Simulation summary

| formula | symmetry | method | result |
|---|---|---|---|
| BaTiSeS$_{2}$ | C222$_{1}$, #20 | r2SCAN meta-GGA | ε″ (interband, 0.5 eV) 1.0; ε″ (interband, 0.75 eV) 5.9; ε″ (interband, 1 eV) 9.5; ε″ (interband, 1.25 eV) 3.4; ε″ (interband, 1.5 eV) 2.2; ε″ (interband, 2 eV) 6.6 |
| Sr$_{2}$Ag$_{2}$Sn | P4/mbm, #127 | r2SCAN meta-GGA | ε″ (interband, 3 eV) 6.8; ε″ (interband, 5 eV) 3.3 |
| Sc$_{4}$Ir$_{2}$Au | R$\bar{3}$m, #166 | r2SCAN meta-GGA | ε″ (interband, 0.5 eV) 33; ε″ (interband, 0.75 eV) 23; ε″ (interband, 1 eV) 28; ε″ (interband, 1.25 eV) 22; ε″ (interband, 1.5 eV) 22; ε″ (interband, 2 eV) 18 |
| TaAuAl | I4mm, #107 | r2SCAN meta-GGA | ε″ (interband, 3 eV) 19; ε″ (interband, 5 eV) 12 |
| La$_{2}$Ni$_{3}$Ga$_{6}$ | P$\bar{6}$2m, #189 | r2SCAN meta-GGA | ε″ (interband, 0.5 eV) 115; ε″ (interband, 0.75 eV) 82; ε″ (interband, 1 eV) 42; ε″ (interband, 1.25 eV) 27; ε″ (interband, 1.5 eV) 19; ε″ (interband, 2 eV) 10 |
| ZrTi$_{3}$ | Pmm2, #25 | r2SCAN meta-GGA | ε″ (interband, 0.5 eV) 46; ε″ (interband, 0.75 eV) 53; ε″ (interband, 1 eV) 46; ε″ (interband, 1.25 eV) 41; ε″ (interband, 1.5 eV) 32; ε″ (interband, 2 eV) 32 |
| MgHfIrZn | F$\bar{4}$3m, #216 | r2SCAN meta-GGA | ε″ (interband, 3 eV) 16; ε″ (interband, 5 eV) 10 |
| Pd3AgB | Amm2 | r2SCAN meta-GGA | ε″ (interband, 0.5 eV) 40; ε″ (interband, 0.75 eV) 28; ε″ (interband, 1 eV) 18; ε″ (interband, 1.25 eV) 19; ε″ (interband, 1.5 eV) 19; ε″ (interband, 2 eV) 14 |
| neodymium ditelluride (NdTe$_{2}$) | P4/nmm, #129 | r2SCAN+rVV10 | ε″ (interband, 0.5 eV) 4.0; ε″ (interband, 0.75 eV) 1.5; ε″ (interband, 1 eV) 1.4; ε″ (interband, 1.25 eV) 2.1; ε″ (interband, 1.5 eV) 3.0; ε″ (interband, 2 eV) 3.6 |
| V$_{6}$CN$_{3}$ | R3, #146 | r2SCAN meta-GGA | ε″ (interband, 3 eV) 14; ε″ (interband, 5 eV) 9.7 |
| Y$_{2}$MgPt$_{2}$ | P4/mbm, #127 | r2SCAN meta-GGA | ε″ (interband, 0.5 eV) 73; ε″ (interband, 0.75 eV) 46; ε″ (interband, 1 eV) 37; ε″ (interband, 1.25 eV) 31; ε″ (interband, 1.5 eV) 22; ε″ (interband, 2 eV) 12 |
| BaAu2InS4 | I222 | r2SCAN+rVV10 | ε″ (interband, 3 eV) 4.2; ε″ (interband, 5 eV) 6.2 |
| LiRhPdIn | F-43m | r2SCAN meta-GGA | ε″ (interband, 3 eV) 10; ε″ (interband, 5 eV) 4.2 |
| Nb$_{2}$FePt | P4/mmm, #123 | r2SCAN meta-GGA | ε″ (interband, 0.5 eV) 70; ε″ (interband, 0.75 eV) 67; ε″ (interband, 1 eV) 57; ε″ (interband, 1.25 eV) 43; ε″ (interband, 1.5 eV) 34; ε″ (interband, 2 eV) 24 |
| Ag$_{3}$Au$_{2}$In$_{2}$ | C2/m, #12 | r2SCAN meta-GGA | ε″ (interband, 0.5 eV) 65; ε″ (interband, 0.75 eV) 40; ε″ (interband, 1 eV) 38; ε″ (interband, 1.25 eV) 35; ε″ (interband, 1.5 eV) 29; ε″ (interband, 2 eV) 15 |
| Y$_{5}$Ta$_{2}$O$_{12}$ | C2/m, #12 | r2SCAN meta-GGA | ε″ (interband, 3 eV) 0.13; ε″ (interband, 5 eV) 0.74 |